Computed values

Crystal	Space group	Functional	Remark	Highest-frequency Γ mode without LO–TO splitting [cm^-1]
Sn2AgCo	P-3m1, trigonal	PET-OMat-S (machine-learned potential)	without LO-TO splitting	200
RuNaCs2C6N6	Fm-3m, cubic	SevenNet-0 (machine-learned potential)	without LO-TO splitting	2171
PdPtCo2	P4/nmm, tetragonal	r²SCAN	without LO-TO splitting	259
TaTi4C5	I4/m, tetragonal	HSE06	without LO-TO splitting	728